Simulation summary

At the HSE06 ΔSCF on r2SCAN+rVV10 geometries level, a Xe atom (no bond to the surface) of reacted XeF2 (split into Xe (with no bond to the surface), CH3F (with CH3 from the slab, with no bond to the surface) and F (on Si)) on fully CH3-functionalized Si(111), one CH3 per top-layer atom (areal coverage of 0.87 per square nanometer) (remark: its lab check passed, but had no case like this; other products may be lower) shows a Xe 3d5/2 BE (vs. E_vac of the adsorbate-free surface, one-point calibration to experiment) of 675.30 eV.